Computed values

formula, space group, case, functional, remark, result
monoclinic Zr2VS4Te2, "Cm, monoclinic", -, rVV10, -, net magnetic moment 0.14 μB per atom
rhombohedral NdTlSe2 (neodymium thallium selenide), "R-3m, rhombohedral", "(11-20) surface plane, 4.2 Å film", MS0, not the ground state, net magnetic moment 0.75 μB per atom
tetragonal Cs5AuBr4 (cesium gold bromide), "I4/mmm, tetragonal", -, r2SCAN+SOC, -, calculated smallest direct gap 3.056 eV
rhombohedral CsK4CuBi2 intermetallic, "R-3m, rhombohedral", -, BEEF-vdW, -, volume 42.4 Å³ per atom
tetragonal NiIn2Te4 (nickel indium telluride), "I-4, tetragonal", "neutral antisite tellurium on the indium sublattice (TeIn) (site 1 of 2), 35-atom cell", DFT-r2SCAN, -, mean outward shift of the defect site's first shell of neighbours 0.148 Å; largest shift of a host atom 0.204 Å
tetragonal CoFe intermetallic, "P4mm, tetragonal", "copper-on-cobalt substitution (CuCo) (site 3 of 4), 1 in 16", DFT-PBEsol, -, lattice constant a 2.798 Å; lattice constant c 11.24 Å; mean distance from the doped site to its 8 nearest neighbours 2.445 Å; change in volume per atom 0.235 %
Nb2MoAl9, C2/m, -, DFT-PBEsol, -, spin polarisation near the Fermi level 10.04 %
RhGe, Pnma, "(001) surface, 9.7 Å film", DFT-r2SCAN, -, density of states within about 0.2 eV of the Fermi level 0.519 states/eV per atom